Calculated properties

gas-phase electron-impact dissociative ionization SbH2(NiPr2) + e⁻ → NiPr2⁺ (rearranged) + SbH2 + 2e⁻ by ωB97M-V//ωB97X-D3(BJ) (remark: not checked against measurements) → thermochemical threshold energy at 0 K 6.55 eV
near-interface Si dangling bond backbonded to 2 Si + 1 O, SiO2 on Si(001), model 3, 0.7 Å into the Si from interface 2, total charge 0, reaction: Si• + H2O → Si-OH + H by RPBE (remark: one path at one site in one model; the bonds that change differ from those named; the released atom ends up bonded, not free; only one step of a longer route, starting from an intermediate; not checked against measurements) → energy of the transition state relative to the neutral dangling bond alone and H2O in the gas 1.44 eV, energy of the final state relative to the neutral dangling bond alone and H2O in the gas 0.65 eV
normal-density amorphous SiO2 generated by bond switching, reaction Si-O + HCl → Si-Cl + H-O of one molecule with one Si-O bond, for one representative 1.62 Å Si–O bond, attacked Si coordinated by 4 O, leaving O by 2 Si, Si–O–Si angle 127° by r2SCAN on r2SCAN+rVV10 geometries (remark: barely checked against measurements; the glass is a bond-switching model; probably about 0.2 eV too low, to judge by coupled cluster on molecules; the highest of 2 saddles) → transition-state energy (relative to the free gas and the empty glass) 2.19 eV, activation barrier (from the molecule's lowest state beside the bond) 2.26 eV
glassy SrTiO3, reaction Ti-O + H2 → Ti-H + H-O of one molecule with one Ti-O bond, at one 1.8 Å bond picked as typical, with the attacked Ti bonded to 4 O, and the leaving O to 1 Ti and 4 Sr at angles of 83°, 86°, 106° and 120° to the bond by r2SCAN+rVV10 (remark: a learned potential made the glass; other bonds change too; reducing the cations instead may be far more favourable; the attacked bond doesn't fully break) → zero-point correction to the transition-state energy (relative to the free gas and the empty glass) 0.10 eV, zero-point correction to the reaction energy (from the free gas and the empty glass) 0.23 eV